Task: estimate the PBE+D3(BJ) result for CdMgSTe in R3m (under biaxial strain of +3% in the (10-10) plane, other dimensions fixed).
Answer: calculated smallest direct gap 0.489 eV

Q: What does HSE06@PBE give for CsLaAl2As2 in Pm (remark: doubtful: the step to a band edge, which was taken from another method's bands, may not hold here)?
A: The calculated smallest direct gap is 0.651 eV.

Task: estimate the HSE06@PBE result for Sn3GeO4 in Cm (remark: doubtful: the cell's symmetry or starting geometry may have kept it from a lower structure).
Answer: calculated smallest direct gap 2.548 eV

Task: estimate the DFT (PBEsol) result for SrInCrO4 in I4mm (remark: not the ground state).
Answer: density of states within about 0.2 eV of the Fermi level 0.256 states/eV per atom, spin polarisation near the Fermi level 74.82 % and largest spin moment on one atom 2.459 μB

Task: estimate the SevenNet-0 (machine-learned potential) result for cubic Laves phase ZrFe2 (remark: without LO-TO splitting).
Answer: highest zone-center phonon frequency 295 cm-1

Task: estimate the PET-MAD-S 1.6 (machine-learned potential) result for cesium lithium chromate in F-43m (ε_biax = +3% in the (111) plane).
Answer: energy relative to the unstrained cell 6.984 meV/atom and mean in-plane stress, positive in tension 1.964 GPa

Task: estimate the DFT (PBE) result for W3MoO12 in Amm2 (under uniaxial strain of +2.4% in the [010] direction, other dimensions fixed).
Answer: energy relative to the unstrained cell 7.402 meV/atom and uniaxial stress, positive in tension 7.144 GPa

Task: estimate the DFT (PBEsol) result for silica in P1 (ε_biax = -2% in the (001) plane).
Answer: mean electron effective mass 0.58 m_e
Experimentally, SiO2 (amorphous) has an electron mass of 0.5 m_e (film, tunnelling effective mass, thermally grown thin oxide, Fowler-Nordheim tunnelling).